DFT results

When a surface Zr atom (bonded to 6 O, and to F of the adsorbate; 1.2 Å below the adsorbate-free surface's top heavy atom) beside reacted F2 (split into 2 × F (on Zr)) on bare monoclinic ZrO2(-111) (coverage 0.75 per nm²) is calculated with PBEsol ΔSCF on r2SCAN+rVV10 geometries (remark: its lab check passed, but had no case like this; its calibration, in a metal, may not carry over; other products may be lower; less sure for a transition metal in a compound), the core-level Zr 3d5/2 binding energy (from the vacuum level of the adsorbate-free surface, calibrated to one measured line) is 186.78 eV.

When a Zr atom (in C9H17N2Zr; bonded to 2 N and 5 C, and to O of the surface) of reacted ZrCp(NMe2)3 (split into C9H17N2Zr (on O) and C2H6N (on Si)) on dried amorphous SiO₂ surface with strained, exposed Si and a free OH density of 1.4 nm⁻² (at a coverage of 0.69/nm²) is calculated with HSE06 ΔSCF on r2SCAN+rVV10 geometries (remark: its lab check passed, but had no case like this; one small patch, and a learned potential made the glass; the surface is metastable, as it has a lower form; its calibration, in a metal, may not carry over; other products may be lower; less sure for a transition metal in a compound), the core-level Zr 3d5/2 binding energy (from the vacuum level of the adsorbate-free surface, calibrated to one measured line) is 185.98 eV.

We ran r2SCAN ΔSCF on r2SCAN+rVV10 geometries on a Zr atom (bonded to 4 N, and to O of the surface) of intact adsorbed Zr(NEtMe)4 on hydroxylated α-Al2O3(0001), with 15.3 bridging OH per nm² (coverage 0.73 per nm²) (remark: its lab check passed, but had no case like this; its calibration, in a metal, may not carry over; less sure for a transition metal in a compound) and found that its core-level Zr 3d5/2 binding energy (from the vacuum level of the adsorbate-free surface, calibrated to one measured line) is 184.79 eV.